Computed values

## Ti5CN4 (space group C2/m), -3% biaxial strain in the (001) plane
MACE-MPA-0 (machine-learned potential) results
energy relative to the unstrained cell: 35.17 meV/atom
mean in-plane stress, positive in tension: -20.72 GPa

## Sn2CuAu (space group P3m1)
MACE-MPA-0 (machine-learned potential) results
energy of formation: -0.11 eV/atom

## AlPO4 (space group I-4)
DFT-PBE results
hole mass (harmonic mean over directions): 3.936 m_e

## SnGe7 (space group P3m1)
MACE-MPA-0 (machine-learned potential) results
volume: 24.9 Å³/atom

## Cr2NaKSe4 (space group C2/m), ferromagnetic (100) sheets with alternating magnetization
vdW-DF-cx results
largest spin moment on one atom: 3.226 μB
energy relative to the ferromagnetic start: 0.04 meV per Cr atom

## GaB5N5P (space group P3m1)
PET-OMat-S (machine-learned potential) results
lowest optical phonon at the zone centre (negative if imaginary): 131.5 cm⁻¹

## CrAsS4, sheet, +1.5% biaxial strain in its plane
DFT-PBE results
remark: not the ground state
net moment: 0.50 μB/atom

## GaInS2, two-dimensional crystal, uniaxial ε = +0.5% along the shortest lattice translation
DFT-PBE results
mean electron mass: 0.24 m_e

## Ge3Si3N8 (space group R3), -2.4% equibiaxial strain in (10-10)
revPBE+D3(BJ) results
remark: doubtful
hole mass (harmonic mean over directions): 1.406 m_e

## InBiAu (space group F-43m)
DFT-PBEsol results
remark: without LO-TO splitting
top optical phonon: 108 cm-1

## Mo2Ta2SeTe7 (space group Pm), +1.5% equibiaxial strain in (001)
r2SCAN+SOC results
density of states within about 0.4 eV of the Fermi level: 0.425 states/eV per atom

## SrPbF4 (space group P4/nmm)
HSE06@PBE results
calculated smallest direct gap: 5.257 eV

## TaWS2Se2 (space group P3m1), +0.75% uniaxial strain along [11-20]
PBE+D3(BJ) results
lattice constant a: 3.291 Å
lattice constant c: 12.34 Å
density: 8.376 g/cm³
mean distance to the nearest neighbour: 2.478 Å
shortest distance from S to its first shell of neighbours: 2.424 Å
longest distance from S to its first shell of neighbours: 2.455 Å

## SnSi3C4 (space group P-43m), -2.4% axial strain in the [111] direction
DFT-r2SCAN results
energy relative to the unstrained cell: 9.969 meV/atom
uniaxial stress, positive in tension: -11.44 GPa

## Ag3YBa2O6 (space group P4/mmm)
PW91 results
calculated band gap: 0.00 eV

## Ag2ClBr (space group Fd-3m)
B3LYP results
calculated band gap: 2.51 eV

## Pb2SSe (space group R-3m), +3% equibiaxial strain in (0001)
PET-MAD-S 1.6 (machine-learned potential) results
remark: without LO-TO splitting
top optical phonon: 178 cm-1

## LaB12Si (space group P4/mmm)
SevenNet-l3i5 (machine-learned potential) results
bulk modulus: 163 GPa

## ZnLiP (space group F-43m), +0.5% axial strain in the [001] direction
DFT (LDA) results
calculated smallest direct gap: 1.791 eV

## Cu4CsSe3 (space group P4/mmm)
DFT-r2SCAN results
density of states at the Fermi level: 0.360 states/eV per atom

## Mo3HfN4 (space group P-3m1), -4.5% equibiaxial strain in (0001)
DFT-r2SCAN results
volume: 9.7 Å³/atom

## VFeP2S6 (space group C2), +2% biaxial strain in the (001) plane
r2SCAN+rVV10 results
calculated band gap: 0.94 eV

## WSnO5 (space group Pm), under +3% shear between [001] and [010]
HSE06@PBE results
remark: doubtful: the cells may differ in a second way, such as a distortion that only some of them made, so their differences needn't come from the stated change
calculated smallest direct gap: 3.003 eV

## AlAuF4 (space group Cmmm), using the AgAlF4 cell parameters
PBE+D4 results
calculated band gap: 0.60 eV